Computed values

1. InSbSe3, neutral Sb-on-In antisite in a sheet, 35-atom cell: DFT (PBEsol) (remark: doubtful) electron affinity 4.58 eV
2. Sr4SbTe2Cl(100) surface (space group #139), film 16.3 angstroms in thickness: HSE06 hybrid DFT electron affinity 2.24 eV
3. ordered HgS0.5Se0.5(110) surface (space group #122), film 12.7 angstroms in thickness: DFT-LDA electron affinity 5.14 eV
4. CaSb2F12 (space group #2), 2D form, number of layers: 2: MS1 electron affinity 5.37 eV
5. SrPb2Te3 (space group P-3m1), (11-20) surface, 9.2 Å film: HLE16 electron affinity 3.48 eV
6. ThNAt (space group #129), 2D form, 1-layer-thick film: MS0 electron affinity 2.82 eV
7. ZnTiO3 (space group Cmc21), (010) surface, 13.7 Å film: DFT (PBEsol) electron affinity 3.92 eV
8. BaCuSbSe3 (space group P21/m), (010) surface, 8.2 Å film: DFT (PBEsol) electron affinity 3.32 eV
9. ordered Mg0.2Zn0.8S0.8Te0.2(11-20) surface (space group #160), film 5.9 angstroms in thickness: DFT (PBEsol) electron affinity 3.41 eV
10. Rb3RhH6 (space group Fm-3m), (110) surface, 12.2 Å film: DFT (PBEsol) electron affinity 1.46 eV
11. Mg2CdZn2S5 (space group I-4m2), (100) surface, 7.8 Å film: AM05 electron affinity 3.23 eV
12. lithium orthoniobate (Li3NbO4) (space group #31), (110) facet, film 8.5 angstroms in thickness: r²SCAN+D3(BJ)-ATM electron affinity 0.90 eV
13. Ca2SCl2 (space group #166), 2D form, number of layers: 2: sX-LDA electron affinity 3.32 eV
14. ordered Ga0.75Al0.25P0.25As0.75(11-20) surface (space group #156), film 9.9 angstroms in thickness: r2SCAN meta-GGA electron affinity 3.83 eV
15. Ga6Te3SeS2 (space group #8), 2D form, 1-layer-thick film: HSE06+D3(BJ) (remark: doubtful) electron affinity 3.26 eV
16. BaSn2Te3(110) surface (space group #26), film 12.3 angstroms in thickness: HSE06 hybrid DFT electron affinity 3.98 eV
17. ScSCl (space group Pmmn), sheet, 3 layers: TPSS electron affinity 4.59 eV
18. Al2C(10-10) surface (space group #194), film 13.5 angstroms in thickness: HSE06 hybrid DFT (remark: doubtful) electron affinity 3.20 eV
19. ordered W0.5Mo0.5Se0.5Te1.5 (space group #31), 2D form, 1-layer-thick film: DFT-LDA (remark: doubtful) electron affinity 4.19 eV
20. ZrBrCl (space group #160), 2D form, 1-layer-thick film: r²SCAN+D3(BJ) (remark: doubtful) electron affinity 3.08 eV
21. Nb3TeCl7, neutral Cl-site vacancy (site 3 of 3) in a sheet, supercell size: 33 atoms: r2SCAN meta-GGA (remark: doubtful) electron affinity 4.79 eV
22. Te2SeO7, 2D form: mBEEF electron affinity 5.13 eV
23. MgZn2Se3 (space group I-4m2), (100) surface, 8.1 Å film: vdW-DF3-opt1 electron affinity 4.05 eV
24. ordered In0.2Ga0.8P(11-20) surface (space group #160), film 5.9 angstroms in thickness: DFT (PBEsol) electron affinity 4.98 eV
25. NaBC(11-20) surface (space group #194), film 7.0 angstroms in thickness: DFT-LDA electron affinity 2.22 eV
26. ScBiO3(001) surface (space group #14), film 11.3 angstroms in thickness: HSE06 hybrid DFT electron affinity 1.98 eV
27. Ca2Ti3O8 (space group C2/m), (110) surface, 10.4 Å film: BEEF-vdW electron affinity 3.31 eV
28. CaO3, (010) thin film, thickness t ≈ 9 Å: DFT (PBEsol) electron affinity 2.42 eV
29. RbLiPdF6(11-20) surface (space group #149), film 5.2 angstroms in thickness: HSE06 hybrid DFT electron affinity 6.49 eV
30. Zr2PdSe6(100) surface (space group #12), film 9.9 angstroms in thickness: r2SCAN meta-GGA electron affinity 5.01 eV
31. Hf2CN4(10-11) surface (space group #164), film 5.7 angstroms in thickness: rMS-RPBEl electron affinity 2.31 eV
32. LiSnBr3 (space group #36), 2D form, 1-layer-thick film: HSE12 electron affinity 3.28 eV